Simulation summary

Compound & Symmetry & Theory & E_f [eV per atom] \\
\hline
monoclinic CdGeP2O8 & C2/m, No. 12 & DFT (r2SCAN) & -2.1 \\
orthorhombic Li2KP & Pmmn, No. 59 & DFT (r2SCAN) & -0.7 \\
NaLi3TiO4 & I4/m & r²SCAN+rVV10 & -2.5 \\
tetragonal GeSiO4 & P-421m, No. 113 & DFT (r2SCAN) & -2.4 \\